## Fe4Co3PdB4 (Amm2, No. 38), [100]–[010] shear strain: +5.4%
r²SCAN results
density of states within about 0.4 eV of the Fermi level: 0.567 states/eV per atom
spin polarisation near the Fermi level: -51.76 %
largest spin moment on one atom: 2.462 μB

## Nb3MoAl4 (P-1, No. 2)
PBEsol results
density of states within about 0.4 eV of the Fermi level: 0.712 states/eV per atom
highest zone-centre vibration of the computed cell: 341.7 cm⁻¹
energy relative to the I4mm order: 2.022 meV/atom

## ordered Hf0.25Zr0.25Ti0.5SSe (C2/m, No. 12)
LDA results
density of states within about 0.4 eV of the Fermi level: 0.348 states/eV per atom

## InCuO (P21/m, No. 11), at 3 GPa
PBEsol results
density of states within about 0.4 eV of the Fermi level: 0.184 states/eV per atom